Simulation summary

compound, space group, system, theory, remark, result
NbTa₂Hf₃C₆, #2, "neutral point defect V(Ta), cell size N_atoms = 24", HSE06 hybrid DFT, -, density of states within about 0.4 eV of the Fermi level 0.172 states/eV per atom
CuNi₄La, #187, "neutral point defect V(Cu), cell size N_atoms = 36", DFT (PBEsol), doubtful: two programs disagree under PBEsol, net spin moment of the cell 3.416 μB
Ta2NbWC2, P3m1, "(11-20) surface, 7.7 Å film", HSE06 hybrid DFT, -, density of states within about 0.2 eV of the Fermi level 0.424 states/eV per atom
ordered Hf₀.₆Ti₀.₄C, #12, "point defect Nb(Ti), 1 of 6 replaced", optB88-vdW, doubtful: it includes the strain energy of another functional's geometry, substitution energy 0.22 eV
V₂Ti, -, "(10-10)-oriented slab, ~13 Å thick, outermost V replaced by Nb", HSEsol, -, work function 3.97 eV
ordered CdS₀.₇₅Te₀.₂₅, #8, -, HSE06 hybrid DFT, -, calculated band gap 0.69 eV
NiPdCo₂, #119, -, PET-OMat-S (machine-learned potential), -, lowest optical phonon at the zone centre (negative if imaginary) 147.0 cm⁻¹
In₅Ag₁₂Au₂, -, "(100)-oriented slab, around 13 Å in thickness, indices relative to the ordered structure's axes, outermost In exchanged for Al", DFT (PBEsol), -, density of states within about 0.2 eV of the Fermi level 0.354 states/eV per atom